{"compound": "Ti on Hf's site in a stack of monoclinic HfO2(010) between TiN(001) electrodes with 7.5 more O per nm²", "system": "2.9 Å from the electrode's outer plane at interface 1, at a site bonded to 7 O, 9.4×10¹³ per cm²", "method": "r2SCAN meta-GGA", "remark": "one site in one model; not checked against measurements", "formation energy at the electrode's Fermi level (against hcp Ti and hcp Hf) [eV]": 1.27}